First-principles data

Calculations on Cu₂ZnGeTe₄ (I4̄, tetragonal) ([100] axis strained uniaxially by -2%) with DFT (r2SCAN) yield a V/N of 27.0 Å^3/atom.

With hybrid DFT (HSE06), we obtain for Hf₃Fe₂Ni (P4/mmm, tetragonal) ([100] axis strained uniaxially by +3%) a V/N of 15.8 Å^3/atom.

With DFT (PBEsol), we obtain for HfCo2Ag (P4/mmm) a near-Fermi-level density of states (DOS, window half-width ≈ 0.4 eV) of 0.792 states/eV per atom, a spin polarisation in the vicinity of the Fermi level of -61.11 %, a frequency of the highest optical mode at Γ in the computed cell of 249.3 cm^-1 and a highest spin magnetic moment among all atomic sites of 0.509 μ_B.

Calculations on ZrAuCu2 (Pmm2) with WC yield a V/N of 15.5 Å^3/atom.

With r2SCAN+D4+SOC, we obtain for Li₂GaAlSe₄ (I4̄2m, tetragonal) a V/N of 22.6 Å^3/atom.

Calculations on AgGaSiSe₄ (I4̄, tetragonal) with hybrid DFT (HSE06) yield a conduction-band effective mass of 0.21 m0.

With PET-OMat-S (machine-learned potential), we obtain for BeAg₂TiS₄ (I4̄2m, tetragonal) ([100] axis strained uniaxially by -3%) a strain energy per atom of 2.105 meV/atom and a tension-positive uniaxial stress of -1.094 GPa.

Calculations on CdHg4Zn3Te8 (R3m) with r2SCAN+D3(BJ) (remark: doubtful: it includes the strain energy of another functional's geometry) yield a ΔE_f of -0.33 eV atom⁻¹.

With DFT (r2SCAN), we obtain for Sr2SSe (R-3m) a V/N of 29.3 Å^3/atom.

With r2SCAN+SOC, we obtain for CuGaSe₂ (P3m1, trigonal) a near-Fermi-level density of states (DOS, window half-width ≈ 0.2 eV) of 0.132 states/eV per atom.

Calculations on Ti₂RuAl (Immm, orthorhombic) with DFT (PBEsol) yield a K_0 of 158 GPa.

Calculations on Rb₄H₂O₂BrCl (Pm, monoclinic) with DFT (r2SCAN) yield a Br–neighbour distance averaged over the 11 closest atoms of 3.491 Å and a Cl–neighbour distance averaged over the 11 closest atoms of 3.458 Å.